Computed values

Formula; System; Method; Remark; Result
splitting of adsorbed Si2H6 into adsorbed SiH3SiH2 and one hydrogen adatom on the silicon-terminated (210) face of TiSi (axis lengths b < c < a); -; harmonic transition-state theory on rev-vdW-DF2; "this method missed its lab check on barriers; the barrier may be far too high, as the path may not begin at the reactant's lowest pose"; "log10 of the reverse rate constant in s⁻¹ at 300 °C, per site at unit coverages 7.1; log10 of the reactive sticking coefficient at 300 °C 0.0"
the reaction Ru(CH2CHCH2)2(cod)* → Ru(cyclo[CCH2CH2CHCHCH2CH2CH])(CH2CHCH2)2* + H* on Ru(0001); cod: 1,5-cyclooctadiene; harmonic transition-state theory on RPBE//rev-vdW-DF2; it probably has a faster way to split; "log10 of the reverse rate constant in s⁻¹ at 300 °C, per site at unit coverages -6.3; log10 of the reactive sticking coefficient at 300 °C -17.5"
dissociation of adsorbed CH3CH(CH3)CH3 into adsorbed CH3CH(CH2)CH3 and H on the Al/Rh-terminated RhAl(110) surface; -; harmonic transition-state theory on RPBE//rev-vdW-DF2; -; "log10 of the reverse rate constant in s⁻¹ at 300 °C, per site at unit coverages 9.2; log10 of the reactive sticking coefficient at 300 °C -13.4"
loss of one H atom from adsorbed Si2H6 to the Mo(110) surface, leaving SiH3SiH2* and H*, at an oxygen precoverage of 8.0 atoms per nm²; slab area 1.12 × 10⁻¹⁴ cm² per cell; harmonic transition-state theory on rev-vdW-DF2; "this method missed its lab check on clean surfaces' barriers; the layer rearranges into a higher form than its reference, and a lower one may exist; an adsorbate has partly split"; log10 of the reverse rate constant in s⁻¹ at 300 °C, per site at unit coverages 10.0
surface decomposition of WO2F* to WO2* + F* on the Si termination of tetragonal-phase WSi2(112); -; harmonic transition-state theory on r²SCAN+rVV10//rev-vdW-DF2; "the same calculation in rev-vdW-DF2 missed its lab check on barriers; the surface itself rearranges"; log10 of the reverse rate constant in s⁻¹ at 300 °C, per site at unit coverages 1.9
dissociation of adsorbed Al(CH3)3Cl into adsorbed Al(CH3)3 and Cl on the Al/Sc-terminated Al3Sc(111) surface; -; harmonic transition-state theory on RPBE//rev-vdW-DF2; "the path may rise further; only an estimate, as no saddle converged"; log10 of the reverse rate constant in s⁻¹ at 300 °C, per site at unit coverages 8.4
H–O bond breaking in OH* to yield H* and O* on Si-terminated PtSi(011) (crystal axes b < a < c); -; harmonic transition-state theory on RPBE//rev-vdW-DF2; the surface itself rearranges; log10 of the reverse rate constant in s⁻¹ at 300 °C, per site at unit coverages 3.7
Al(CH3)2ClI(a) → Al(CH3)2I(a) + Cl(a) on the Al-terminated (110) face of Al3Ti; -; harmonic transition-state theory on optB88-vdW//rev-vdW-DF2; "the same calculation in rev-vdW-DF2 missed its lab check on barriers; an adsorbate has partly split; a lower path, on which other bonds change too, may exist"; log10 of the reverse rate constant in s⁻¹ at 300 °C, per site at unit coverages 7.5
*Mo(HI)(NH) → *Mo(NH) + *HI on β-Mo2N(001) (Mo/N-terminated); -; harmonic transition-state theory on rev-vdW-DF2; "this method missed its lab check on barriers; the program warned about an electronic state"; log10 of the reverse rate constant in s⁻¹ at 300 °C, per site at unit coverages 10.3
SiI2OCH(CH2N(CH3)2)(CH3)(ad) → dmap(ad) + SiI2(ad) on the Ni/Si termination of NiSi(111); dmap: 1-dimethylamino-2-propoxide; harmonic transition-state theory on r²SCAN+rVV10//rev-vdW-DF2; "the same calculation in rev-vdW-DF2 missed its lab check on barriers; the surface itself rearranges; a bond is so stretched that an adsorbate may be little more than its pieces"; log10 of the reverse rate constant in s⁻¹ at 300 °C, per site at unit coverages 1.5
the reaction Al(CH3)3F* → Al(CH3)2F* + CH3* on Rh(111); -; harmonic transition-state theory on rev-vdW-DF2; "this method missed its lab check on barriers; the path may not begin at the reactant's pose; DFT didn't follow the whole path"; log10 of the reverse rate constant in s⁻¹ at 300 °C, per site at unit coverages -1.9
Zn(C2H5)(a) + IrF6(a) → Zn(C2H5)F(a) + IrF5(a) on an Ir(111) surface; -; harmonic transition-state theory on optB88-vdW//rev-vdW-DF2; the same calculation in rev-vdW-DF2 missed its lab check on barriers; log10 of the reverse rate constant in s⁻¹ at 300 °C, per site at unit coverages -0.4
Si3H8* → SiH3SiH2SiH2* + H* on Si-terminated C54-TiSi2(111) with 10.3 Cl/nm² preadsorbed; slab area 1.36 × 10⁻¹⁴ cm² per cell; harmonic transition-state theory on optB88-vdW//rev-vdW-DF2; "the same calculation in rev-vdW-DF2 missed its lab check on clean surfaces' barriers; the surface itself rearranges; the layer rearranges into a lower form than its reference; an adsorbed state may be short-lived; the layer has a lower arrangement that the search missed; counts from the reactant's rearranged layer; the top may be too high, as its layer is in a higher form than the reactant's; may include a further rebuilding of the surface"; log10 of the reverse rate constant in s⁻¹ at 300 °C, per site at unit coverages -1.6
dissociation of adsorbed CCHCHCHC into adsorbed CCHCHCC and H on the Al/Co-terminated CoAl(110) surface; -; harmonic transition-state theory on r²SCAN+rVV10//rev-vdW-DF2; "the same calculation in rev-vdW-DF2 missed its lab check on barriers; the slab's lower magnetic state isn't used"; log10 of the reverse rate constant in s⁻¹ at 300 °C, per site at unit coverages -0.9
surface reaction SiH3SiH2_ads → SiH3_ads + SiH2_ads on Mo3Si(110), Si termination; -; harmonic transition-state theory on RPBE//rev-vdW-DF2; -; log10 of the reverse rate constant in s⁻¹ at 300 °C, per site at unit coverages 7.2
Si3H8(a) → SiH3SiHSiH3(a) + H(a) on the Si-terminated (10-12) face of TaSi2; -; harmonic transition-state theory on RPBE//rev-vdW-DF2; "an adsorbate has partly split; the barrier may be too low, as DFT didn't follow the whole path; it probably has a faster way to split"; log10 of the reverse rate constant in s⁻¹ at 300 °C, per site at unit coverages 7.0